Calculated properties

PBE0@PBE gives a (101̄0)-oriented surface of hexagonal AlInO₃ (space group P6₃/mmc, No. 194) (11.3 Å film) an ionization energy of 7.21 eV. DFT-PBEsol predicts that the Cl_S defect (site 1 of 3) in monoclinic ordered Cd₀.₈Zn₀.₂S₀.₆Se₀.₄ (space group Cm, No. 8) (1 in 9) (remark: doubtful) has a net spin moment of the cell of 0.473 μB and a largest spin moment on one atom of 0.017 μB. DFT-PBEsol predicts that TiMoN (space group Imma) has a density of states within about 0.2 eV of the Fermi level of 0.608 states/eV per atom. DFT-PBE predicts that a (100)-oriented surface of MnP-type nickel germanide (10.8 Å film) has a work function of 4.62 eV.